DFT results

Crystal	Symmetry	System	Theory	Volume [Å³/atom]
NiPtBi3	P2_1/m	P = 6 GPa	PET-OMAD-S (machine-learned potential)	21.4
Nb5Ni2	I4/mmm	at 8 GPa	DFT-r2SCAN	15.3
Ba6MgAu	I4/mmm	-	DFT-r2SCAN	50.3
SnPbCd6Se6Te2	Pm	-	DFT-PBEsol	24.6
InGaAl3Sb5	R3m	-3% (0001) biaxial strain	DFT-HSE06	29.1
HfV2C2	C2/m	ordered variant in Immm	DFT-PBEsol	11.9
ZnIn8	I4/mmm	at 2 GPa	PET-OMat-S (machine-learned potential)	25.2
In4GaB2N7	Imm2	-	DFT-PBEsol	11.6
NiCu6Al7	P2/m	-	r2SCAN+rVV10	12.6
AgBGeS4	I-4	-	DFT-PBEsol	19.4
Sn4Ge10SiC	P1	-2.25% biaxial strain in the (001) plane	GFN1-xTB (tight binding)	23.0
Nb3Mo5	P4/mmm	-	SG4	16.1
CuNi5Al2	I4/mmm	-	PET-OMat-S (machine-learned potential)	11.4
Fe2Ni9As	P4/mmm	at 7.5 GPa	MACE-MPA-0 (machine-learned potential)	10.9
HfRuGe	Ima2	-	PET-OMat-S (machine-learned potential)	16.4
HfRuRhIn	P-43m	+1.5% (111) biaxial strain	GAM	17.4